Computed values

The (010) facet of orthorhombic Zr₃AlO (space group Cmcm) was studied in r2SCAN+rVV10, where its WF equals 3.52 eV.

Within r2SCAN+rVV10, the (110) facet of monoclinic Sn₅Te₆ (space group C2/m) is found to have a WF of 4.73 eV.

Within r²SCAN, the (11-22) surface of Zr5Ge3 (space group P63/mcm) is found to have a WF of 3.67 eV.

The (100) facet of tetragonal LiCu₇P₈N₁₆ (space group I4̄) was studied in r²SCAN, where its WF equals 5.33 eV.

Within r²SCAN, the (112) facet of orthorhombic LuCuGa₂ (space group Cmcm) is found to have a WF of 4.08 eV.

The (110) facet of cubic lutetium dodecaboride (space group Fm3̄m) was studied in r2SCAN+rVV10, where its WF equals 3.77 eV. Experimentally, LuB12 (phase not stated) has a work function of 4.3 eV (compact sample, effective value at 1900 K, thermionic emission).

The (0001) facet of rhombohedral La₂N (space group R3̄m) was studied in r²SCAN, where its WF equals 3.30 eV.

The (201̄) facet of monoclinic MoGeAs (space group C2/m) was studied in r²SCAN, where its WF equals 4.74 eV.

The (0001) facet of rhombohedral Fe₆Ga (space group R3̄m) was studied in r²SCAN, where its WF equals 4.44 eV.

Within r²SCAN, the (100) facet of cubic HfZrRu₂ (space group Fm3̄m) is found to have a WF of 3.34 eV.

Within r²SCAN, the (11-22) surface of HfSe (space group P-6m2) is found to have a WF of 3.18 eV.

The (011̄8) facet of rhombohedral ZrNb₃C₄ (space group R3̄m) was studied in r²SCAN, where its WF equals 3.48 eV.

The (011) facet of orthorhombic Zr₃FeN (space group Cmcm) was studied in r²SCAN, where its WF equals 3.66 eV.

The (10-1) surface of Sc5ZrC4 (space group C2/m) was studied in r²SCAN, where its WF equals 3.36 eV.

The (101̄2) facet of NiAs-type aluminum phosphide was studied in r²SCAN, where its WF equals 4.77 eV.

Within r²SCAN, the (131) facet of monoclinic ZnTi₅N₆ (space group C2/m) is found to have a WF of 2.93 eV.